First-principles data

Q: What does PBE give for As substituting for Si in Hf2Zr2Si4Se3S (space group Cm) (1 in 16) (remark: doubtful)?
A: The substitution energy E_sub is 0.18 eV.

Q: What does PET-OMat-S (machine-learned potential) give for P substituting for Sn (3-fold site) in Ge2Si3C3Sn2 (space group P3m1) (1 in 6)?
A: The substitution energy E_sub is 0.71 eV.

Task: estimate the PET-OMat-S (machine-learned potential) result for Sb at the Se position (Sb_Se) in VWS2Se2 (space group P-6m2) (1 of 8 replaced) (remark: doubtful: it includes the strain energy of another functional's geometry).
Answer: substitution energy E_sub 1.65 eV

Task: estimate the PBE result for Si substituting for Sb in Li2PtSb (space group F-43m) (1 in 8).
Answer: substitution energy E_sub 0.03 eV

Q: What does PBEsol give for S at the N position (S_N) (3-fold site) in magnesium silicon nitride (space group P3m1) (1 of 18 replaced)?
A: The substitution energy E_sub is 2.04 eV.

Task: estimate the LDA result for As substituting for S (site 2 of 4) in TiMoS4 (space group R3m) (1 in 16) (remark: doubtful: it includes the strain energy of another functional's geometry).
Answer: substitution energy E_sub 2.35 eV

Task: estimate the MACE-MPA-0 (machine-learned potential) result for Au at the Pb position (Au_Pb) in a sheet of PbFI (+1.5% in-plane biaxial strain, 1 in 8 substituted).
Answer: substitution energy E_sub 1.87 eV

Task: estimate the PBE result for Te substituting for Bi in La4BiSb3 (space group Pm-3m) (1 in 4).
Answer: substitution energy E_sub -1.45 eV

Q: What does PBE+D3(BJ) give for Se at the S position (Se_S) (site 3 of 6) in WZrPdS6 (space group Cm) (1 of 18 replaced)?
A: The substitution energy E_sub is 0.33 eV.

Q: What does MACE-MPA-0 (machine-learned potential) give for Si at the P position (Si_P) (next to 2 Al and 2 Ga) in ordered Ga0.375Al0.625P (space group P3m1) (1 of 16 replaced)?
A: The substitution energy E_sub is 1.69 eV.

Task: estimate the MACE-MPA-0 (machine-learned potential) result for Br substituting for Se (next to 2 As and 4 Sb) in AsSbSeTe2 (space group C2) (1 in 6).
Answer: substitution energy E_sub -0.32 eV

Task: estimate the PBEsol result for Fe at the Mn position (Fe_Mn) in MnN2O6 (space group Pa-3) (1 of 4 replaced) (remark: doubtful).
Answer: substitution energy E_sub 1.16 eV

Q: What does LDA give for Cl at the S position (Cl_S) in ordered InSe0.75S0.25 (space group P3m1) (1 of 4 replaced) (remark: doubtful: it includes the strain energy of another functional's geometry)?
A: The substitution energy E_sub is 0.34 eV.

Q: What does LDA give for Sn at the Ge position (Sn_Ge) in Y2Ge2Te5 (space group P-3m1) (1 of 8 replaced) (remark: doubtful: it includes the strain energy of another functional's geometry)?
A: The substitution energy E_sub is -0.28 eV.

Task: estimate the PBE result for Bi substituting for Ge in Ge3Si3N8 (space group R-3m) (1 in 6).
Answer: substitution energy E_sub 5.61 eV

Q: What does PBEsol give for Zn at the In position (Zn_In) (site 2 of 3) in GaIn3P3As (space group Cm) (1 of 12 replaced)?
A: The substitution energy E_sub is 0.52 eV.

Task: estimate the PBE result for Al substituting for Ga in In3GaBr3 (space group Pm-3m) (1 in 4).
Answer: substitution energy E_sub 0.36 eV

Task: estimate the LDA result for O at the N position (O_N) in gamma-germanium(IV) nitride (1 of 16 replaced).
Answer: substitution energy E_sub -0.97 eV

Task: estimate the MACE-MPA-0 (machine-learned potential) result for B at the Si position (B_Si) in Mg2GeSiN4 (space group P2_1) (1 of 4 replaced).
Answer: substitution energy E_sub 2.87 eV

Task: estimate the LDA result for Ta at the Hf position (Ta_Hf) in NbHfC2 (space group P4/mmm) (1 of 8 replaced) (remark: doubtful: it includes the strain energy of another functional's geometry).
Answer: substitution energy E_sub 0.65 eV

Q: What does PBE give for Ta at the Ti position (Ta_Ti) in cubic perovskite strontium titanium oxide (1 of 8 replaced) (remark: doubtful)?
A: The substitution energy E_sub is 0.50 eV.

Task: estimate the LDA result for Sb at the S position (Sb_S) in zirconium oxide sulfide (space group P2_13) (1 of 8 replaced) (remark: doubtful: it includes the strain energy of another functional's geometry).
Answer: substitution energy E_sub 4.27 eV

Q: What does r2SCAN give for N at the C position (N_C) (next to 4 Si) in HfSi4C5 (space group I-4) (1 of 20 replaced)?
A: The substitution energy E_sub is -0.38 eV.

Task: estimate the PET-OMat-S (machine-learned potential) result for Zn substituting for Co (4-fold site) in Co3S4 (space group I41/amd) (1 in 12).
Answer: substitution energy E_sub -0.18 eV

Q: What does PBEsol give for Si at the Sb position (Si_Sb) (site 2 of 2) in BiPtSb (space group R3) (1 of 8 replaced)?
A: The substitution energy E_sub is 0.35 eV.

Q: What does PBEsol give for Ag substituting for Cu in B2 PdCu (space group Pm-3m) (1 in 16)?
A: The substitution energy E_sub is 0.51 eV.

Task: estimate the r2SCAN+rVV10 result for Pb substituting for Al (next to 1 As and 3 P) in Al4P3As (space group Amm2) (1 in 16) (remark: doubtful: it includes the strain energy of another functional's geometry).
Answer: substitution energy E_sub 2.69 eV

Q: What does vdW-DF2 give for Sn at the As position (Sn_As) (site 2 of 2) in ordered AlP0.25As0.75 (space group Amm2) (1 of 12 replaced) (remark: doubtful: it includes the strain energy of another functional's geometry)?
A: The substitution energy E_sub is 2.67 eV.

Task: estimate the PBEsol result for Cd at the Sb position (Cd_Sb) in Pt3SrBa2Sb3 (space group R32) (1 of 12 replaced).
Answer: substitution energy E_sub 1.47 eV

Task: estimate the LDA result for Ca at the Ba position (Ca_Ba) in barium dihydride (space group Pnma) (1 of 8 replaced).
Answer: substitution energy E_sub 0.04 eV

Task: estimate the LDA result for I substituting for S (next to 3 Mo) in TaMoS4 (space group P-6m2) (1 in 36) (remark: doubtful: it includes the strain energy of another functional's geometry).
Answer: substitution energy E_sub 0.75 eV

Task: estimate the r2SCAN result for In substituting for Si (site 1 of 2) in MgZnSi2O6 (space group R3) (1 in 8).
Answer: substitution energy E_sub 6.84 eV